First-principles data

* HfSSe over ZrS2 (Se, Hf and S planes from the bottom up) under AbC AcB-to-AbC BaC sliding, site order bottom to top, uppercase = anion, coherently strained layers: rev-vdW-DF2 (remark: not checked against measurements; sensitive to the choice of valence shells) interlayer adhesion energy in AbC AcB stacking 18.53 meV/Å², sliding barrier out of AbC AcB stacking 15.18 meV per unit cell, interlayer sliding barrier per area (AbC AcB start) 1.304 meV/Å², sliding barrier out of AbC BaC stacking 9.54 meV per unit cell, peak sliding shear stress from the AbC AcB stacking configuration 287 MPa
* ZrSSe over HfSe2 (Se, Zr and S planes from the bottom up) under AbC AcB-to-AbC BaC sliding, site order bottom to top, uppercase = anion, coherently strained layers: DFT (LDA) (remark: not checked against measurements; rough, as the gap is nearly or fully closed; the LDA lacks long-range dispersion) interlayer adhesion energy in AbC BaC stacking 12.14 meV/Å²
* bilayer of α-In2Se3-type Ga2Te3 (fourfold side down) sliding from AbBcA BaAcB to AbBcA CbBaC stacking, bottom-up stacking notation, uppercase anions: optB86b-vdW (remark: not checked against measurements; rough, as the gap is nearly or fully closed; a layer's own planes slip at some shifts, so it may keep its form only by symmetry; sensitive to the choice of valence shells) interlayer binding energy (in AbBcA CbBaC stacking) 21.62 meV/Å²
* PtSSe over PtS2 (S, Pt and Se planes from the bottom up) under AbC AcB-to-AbC BaC sliding, site order bottom to top, uppercase = anion, coherently strained layers: DFT (LDA) (remark: not checked against measurements; the LDA lacks long-range dispersion) interlayer adhesion energy in AbC AcB stacking 15.78 meV/Å²
* SnSSe over SnSe2 (S, Sn and Se planes from the bottom up) under AbC AcB-to-AbC BaC sliding, site order bottom to top, uppercase = anion, coherently strained layers: r2SCAN+rVV10 (remark: not checked against measurements) interlayer adhesion energy in AbC BaC stacking 15.92 meV/Å², sliding barrier out of AbC BaC stacking 19.87 meV per unit cell, interlayer sliding barrier per area (AbC BaC start) 1.610 meV/Å², sliding barrier out of AbC AcB stacking 18.00 meV per unit cell, peak sliding shear stress from the AbC BaC stacking configuration 377 MPa
* bilayer of ZrSSe (S-Zr-Se from the bottom) on GaSe sliding from AbbA BcA to AbbA CaB stacking, site order bottom to top, uppercase = anion, coherently strained layers: rev-vdW-DF2 (remark: not checked against measurements; sensitive to the choice of valence shells) interlayer binding energy (in AbbA BcA stacking) 17.28 meV/Å², sliding energy barrier out of the AbbA BcA stacking 21.29 meV per unit cell, sliding barrier per area (out of AbbA BcA stacking) 1.750 meV/Å², barrier for layer sliding away from the AbbA CaB registry 5.96 meV per unit cell, peak interlayer shear stress (out of AbbA BcA stacking) 339 MPa
* 5-layer stack of BN in Ab Ca Ac Ca Ac stacking, bottom-up stacking notation, uppercase anions: optB86b-vdW (remark: not checked against measurements; this method probably binds layers somewhat too strongly) interlayer adhesion energy per interface 25.43 meV/Å²
* a 4-layer stack of GaS in AbbA BccB CbbC BccB stacking, sites lettered from the bottom, anions in capitals: r2SCAN+rVV10 (remark: not checked against measurements) interlayer adhesion energy per interface 15.60 meV/Å², potential step (top vacuum minus bottom vacuum) -10.7 mV, out-of-plane dipole moment per unit area P_2D (positive upward) -0.095 pC/m
* a bilayer of ZrSSe (S-Zr-Se from the bottom) on SnSe2 sliding from AbC AbC to AbC BcA stacking, sites lettered from the bottom, anions in capitals, strained to a common lattice: DFT (LDA) (remark: not checked against measurements; the LDA lacks long-range dispersion) interlayer binding energy, AbC AbC stacking 11.96 meV/Å²
* 5-layer WSe2 stack with stacking sequence AbA CaC BcB CbC BaB from bottom to top, bottom-up stacking notation, uppercase anions: optB86b-vdW (remark: not checked against measurements; sensitive to the choice of valence shells) interlayer adhesion energy per interface 24.98 meV/Å²
* AbA/CaC/BcB/CbC-stacked 4-layer MoS2, bottom-up stacking notation, uppercase anions: optB86b-vdW (remark: not checked against measurements; this method probably binds layers somewhat too strongly) interlayer adhesion energy per interface 25.26 meV/Å²
* multilayer WS2 (N = 4, layer sequence AbA CaC AcA CaC), bottom-up stacking notation, uppercase anions: optB86b-vdW (remark: not checked against measurements; this method probably binds layers somewhat too strongly) interlayer adhesion energy per interface 25.26 meV/Å²
* single sheet of InTe in the GaSe structure type on a polar single sheet of Ga2Se3 in the α-In2Se3 structure type, √3×√3 on 2×2 cells, rotated by 30°, the polar layer strained to fit, the polar layer's dipole towards GaSe-type InTe, which lies on its fourfold side: r2SCAN+rVV10 (remark: not checked against measurements) binding energy per area between adjacent layers 11.79 meV/Å², d_int (distance between the layers' facing atomic planes) 3.690 Å, electrostatic potential difference (top vacuum minus bottom vacuum) 1.282 V, electron transfer from the polar layer to GaSe-type InTe 0.85 ×10¹² cm⁻²
* a bilayer of SnSSe (S-Sn-Se from the bottom) on HfSe2 sliding from AbC AcB to AbC BaC stacking, sites lettered from the bottom, anions in capitals, strained to a common lattice: rev-vdW-DF2 (remark: not checked against measurements; rough, as the gap is nearly or fully closed; sensitive to the choice of valence shells) interlayer adhesion energy in AbC AcB stacking 18.04 meV/Å², sliding barrier out of AbC AcB stacking 19.98 meV per unit cell, interlayer sliding barrier per area (AbC AcB start) 1.645 meV/Å², sliding barrier out of AbC BaC stacking 11.74 meV per unit cell, peak sliding shear stress from the AbC AcB stacking configuration 367 MPa
* bilayer of GaSe-type GaInS2 (S-In-Ga-S from the bottom) on GaSe-type GaInS2 (S-Ga-In-S from the bottom) sliding from AbbA BaaB to AbbA CbbC stacking, bottom-up stacking notation, uppercase anions: DFT (LDA) (remark: not checked against measurements; the LDA lacks long-range dispersion) interlayer binding energy (in AbbA BaaB stacking) 9.07 meV/Å²
* ML SnS2/ML In2Te3 vdW heterostructure (In2Te3 in the polar α-In2Se3 phase), √3×√3 polar layer rotated 30° and strained to the 2×2 SnS2 lattice, octahedrally coordinated side toward the overlayer, polarization away from it: rev-vdW-DF2 (remark: not checked against measurements; rough, as the gap is nearly or fully closed; sensitive to the choice of valence shells) binding energy per area between adjacent layers 13.63 meV/Å², d_int (distance between the layers' facing atomic planes) 3.400 Å